Simulation summary

DFT-PBEsol gives a neutral Ta vacancy in TaC (I4/mmm) (under -1.6% of biaxial strain in the (001) plane, 32-atom cell, C-rich) an energy of formation of 3.03 eV. DFT-PBEsol gives Rh substituting for Nb in monoclinic AlNbO4 (C2/m) (1 in 6) a total spin moment per cell of 2 μB and a largest atomic spin magnetic moment of 0.794 μB. HISS predicts that a Hf_Nb center in Ba₃FeNb₂O₉ (P-3m1) (site fraction 1/6) has a total spin moment per cell of 13 μB and a largest atomic spin magnetic moment of 3.844 μB. MACE-MPA-0 (machine-learned potential) predicts that a Hᵢ (q = 0) center in K₂CdPbO₄ (P2/m) (32-atom supercell, referenced to the pure elements) has an energy of formation of -0.69 eV. DFT-r2SCAN gives a P_S center in ordered Hg₀.₅Zn₀.₅C₂N₂S₂ (P1) (site fraction 1/8) a total spin moment per cell of 1 μB and a largest atomic spin magnetic moment of 0.228 μB. DFT-r2SCAN gives ZrVB₄ (P6/mmm) a density of states N(E) averaged over approximately EF ± 0.4 eV of 0.328 states/eV per atom. MACE-MPA-0 (machine-learned potential) predicts that Cd2HgZn3Te6 (P31m) has a heat of formation of -0.42 eV/atom. PET-OMAD-S (machine-learned potential) predicts that the (100) surface of CsBeF3 (P212121) (9.6 Å film) has a surface formation energy of 0.26 J/m^2. DFT-PBEsol predicts that the (110) surface of MgRhPdZn (F-43m) (8.6 Å film) has a theoretical E_gap of 0.00 eV. DFT (LDA) gives a 2D form of TlCuS (P4/nmm) (2-layer slab) an ionisation energy of 3.48 eV. HSE12s predicts that MoBr₂Cl₂ (C2/m) has a largest atomic spin magnetic moment of 0.932 μB. r2SCAN+SOC predicts that a neutral Al-on-Y antisite in Y2Cu3Zn4Al (P-4m2) (40-atom cell) has a density of states N(E) averaged over approximately EF ± 0.4 eV of 0.469 states/eV per atom. TASK gives cubic scandium fluoride (remark: doubtful) a directional harmonic mean hole mass ⟨1/mh*⟩⁻¹ of 3.640 m₀. DFT-PBEsol gives the (100) surface of Pd7InSb2 (I4/mmm) (8.0 Å film) a density of states N(E) averaged over approximately EF ± 0.2 eV of 0.456 states/eV per atom. DFT-PBEsol predicts that a Co_Ti center in D019 Ti₃In (site fraction 1/18) has a lattice parameter a of 5.816 Å, a c of 4.690 Å, a ⟨dNN⟩ (dopant site, 12-fold coordination) of 2.846 Å and a volumetric strain based on volume per atom of -1.528 %. DFT-r2SCAN predicts that the (100) surface of Mg2SSe (Pmmn) (7.5 Å film) has an ionisation energy of 5.41 eV. DFT-r2SCAN gives Zr₂WSi₂ (P4/mbm) a transverse acoustic velocity vT in polycrystalline form of 3.755 km s⁻¹ and a θD^el of 481.6 K. DFT-r2SCAN predicts that Ti₂Ta₂N₃ (Fmmm) has a V/N of 11.3 Å³/atom. SCAN+rVV10 predicts that PbCdI₄ (C2/m) has a CBM effective mass of 0.41 m₀. SCAN+rVV10 gives a P_S center (site 2 of 3) in ordered GeS₁.₅Se₀.₅ (Cm) (doped with 16.7% phosphorus) a total spin moment per cell of 1 μB and a largest atomic spin magnetic moment of 0.329 μB. DFT-r2SCAN predicts that the (111) surface of Mg3Ga (Pm-3m) (5.0 Å film) has a mean NN distance of 2.983 Å, a height difference between the highest and lowest nuclei in the film of 2.620 Å and a shortest interatomic distance of 2.983 Å. DFT-PBEsol predicts that a neutral Sc interstitial in Sc2Se (P-3m1) (27-atom cell) (remark: doubtful: a label or description may not fit the structure that was computed) has a density of states N(E) averaged over approximately EF ± 0.4 eV of 1.005 states/eV per atom. DFT-HSE06 predicts that ordered ZnS₀.₂₅Se₀.₅Te₀.₂₅ (Amm2) has a theoretical widest band gap in the vicinity of the Fermi level of 1.568 eV and a theoretical ε(lowest unoccupied) − ε(highest occupied) of 1.568 eV. N12 gives a Mg_S (q = 0) center in kononovite (NaMgSO₄F) (32-site supercell) a theoretical widest band gap in the vicinity of the Fermi level of 3.354 eV and a theoretical ε(lowest unoccupied) − ε(highest occupied) of 0.660 eV. DFT-r2SCAN predicts that a C_N center in Ti₃GaN₂ (P6₃/mmc) (site fraction 1/16) has a density of states N(E) averaged over approximately EF ± 0.4 eV of 0.464 states/eV per atom. r2SCAN-L predicts that melilite-type Be₂Y₂SiO₇ has a theoretical E_gap of 5.52 eV. HISS predicts that a (1 0 0) slab of Mn₂Fe (C2/m) (4.3 Å thick film) (remark: doubtful: it includes the strain energy of another functional's geometry) has a surface formation energy of 3.19 J/m^2. PET-OMat-S (machine-learned potential) predicts that a (11-20) slab of hexagonal vanadium disilicide (5.3 Å thick film) has a surface formation energy of 2.12 J/m^2. DFT-HSE06 predicts that a (100)-oriented slab of RhPdAs (approximately 8 Å thick, indexed in the ordered unit cell, with Cu on the outermost Rh sites) has a WF of 4.92 eV. r2SCAN+SOC predicts that a Va_Ru (q = 0) center in ordered Ta₁.₅Nb₀.₅WRu (Pmm2) (32-site supercell) has a density of states N(E) averaged over approximately EF ± 0.4 eV of 0.476 states/eV per atom. r2SCAN-L gives a (1 0 0) slab of Ca₂IrPdZn (Imm2) (4.2 Å thick film) (remark: doubtful: it includes the strain energy of another functional's geometry) a surface formation energy of 1.03 J/m^2. As measured, undoped La2O3 (P-3m1) has a band gap of 5.5 eV. RS-DDH gives a Si_O center (6-fold site) in hexagonal lanthanum oxide (P-3m1) (doped with 11.1% silicon) a theoretical widest band gap in the vicinity of the Fermi level of 1.301 eV, a theoretical ε(lowest unoccupied) − ε(highest occupied) of 1.048 eV, a total spin moment per cell of 2 μB and a largest atomic spin magnetic moment of 0.482 μB.